Simulation summary

GGA-PBE gives the (001) surface of NiCu5 in P2/m (18.7 Å film) a surface energy of 1.33 J/m2.
GGA-PBEsol gives Pb3GeSn2(010) in Imm2 (20.9 Å film) a surface energy of 0.53 J/m2.
GGA-PBE predicts that a neutral Sb antisite on the As site (Sb_As) in ordered NaZnAs0.5Sb0.5 in P4mm (24-atom cell, from the pure elements) (remark: doubtful: it includes the strain energy of another functional's geometry) has a defect formation energy of 0.44 eV.
GGA-PBE gives orthorhombic platinum monogermanide(100) (11.5 Å film) a density of states within about 0.2 eV of the Fermi level of 0.329 states/eV per atom.
WC predicts that TiAg in P4/nmm (remark: doubtful) has a mean Fermi velocity of 3.994 10⁵ m/s.
GGA-PBEsol gives rubidium tetrafluoroaluminate (RbAlF4) in P4/mbm an energy of formation of -3.39 eV/atom.
GGA-PBE predicts that AsVO4 in Cmcm has an energy of formation of -1.55 eV/atom.
PBE0@PBE gives cotunnite-type barium chloride(010) (4.7 Å film) an ionization energy of 9.23 eV.
GGA-PBEsol predicts that ordered AlAs0.25P0.75 in Pm-3m has a density of states within about 0.4 eV of the Fermi level of 0.328 states/eV per atom, a highest zone-centre vibration of the computed cell of 301.4 cm⁻¹ and an energy of mixing from AlAs and AlP in the Fm-3m structure of 14.59 meV/atom.
GGA-PBE gives Zr2SnPbH6 in Amm2 a density of states within about 0.4 eV of the Fermi level of 0.207 states/eV per atom.
MACE-MPA-0+D3(BJ) (machine-learned potential) predicts that a (100) slab of hafnium silicate (HfSiO4) in Pmn21 (4.5 Å film) has a surface energy of 1.72 J/m2.
GGA-PBE gives IrPdSi2(100) in Pmn21 (3.5 Å film) a surface energy of 1.44 J/m2.
PET-OMat-S (machine-learned potential) predicts that ordered Cd0.5Hg0.5Te(11-20) in P3m1 (6.9 Å film) has a surface energy of 0.13 J/m2.
GGA-PBEsol predicts that B19 Mg0.5Cd0.5(110) (4.1 Å film) has a density of states within about 0.2 eV of the Fermi level of 0.503 states/eV per atom.
GGA-PBEsol gives simple cubic germanium(111) (4.6 Å film) a mean distance to the nearest neighbour of 2.549 Å, a distance between the film's outermost nuclei of 2.646 Å and a shortest distance between two atoms of 2.549 Å.
GGA-PBE predicts that Ga4Al3InP8 in Pm (remark: doubtful: it includes the strain energy of another functional's geometry) has an energy of formation of -0.47 eV/atom.
WC gives WGeSi in C2/m (remark: doubtful: it includes the strain energy of another functional's geometry) an energy of formation of -0.17 eV/atom.
rev-vdW-DF2 predicts that Cd at the In position (Cd_In) in InAlBAs3 in P3m1 (1 in 4) (remark: doubtful: it includes the strain energy of another functional's geometry) has a substitution energy of 0.26 eV.
r2SCAN+D3(BJ)-ATM gives ordered Sc0.75Al0.25N(11-20) in R-3m (7.7 Å film) an electron affinity of 2.88 eV.
PBE+D3(BJ) predicts that ordered In0.2Al0.8P0.6As0.4(010) in Cm (8.0 Å film) has an ionization energy of 5.48 eV.
SevenNet-l3i5 (machine-learned potential) gives a neutral vacancy on the O sublattice (V_O) in B4 magnesium oxide (48-atom cell, O-rich) a defect formation energy of 6.23 eV.
GGA-PBE gives the (110) surface of BaSrO2 in P4/mmm (13.6 Å film) a surface energy of 0.33 J/m2.
GGA-PBEsol gives Fe at the Cu position (Fe_Cu) in TiCuAl4 in Cmmm (1 in 4) a substitution energy of -0.80 eV.
GGA-PBEsol predicts that a slab model of the (11-20) surface of KO3Br (about 12 Å thick) has an electron affinity of 2.52 eV.